First-principles data

MeOH adsorbed on fluorinated hexagonal La2O3(0001), with 15.0 F per nm², coverage 0.83 per nm², intact by r²SCAN+rVV10 (remark: one of several forms of this termination; the surface is metastable, as it has a lower form; a bond of the surface opens) -> shortest bond from adsorbate O to surface La 2.67 Å, shortest hydrogen bond (O-H···F, from the adsorbate's H to the acceptor) 1.71 Å, largest change in O-H bond length on adsorption 0.028 Å, largest change in C-O bond length on adsorption 0.026 Å, largest change in C-H bond length on adsorption -0.005 Å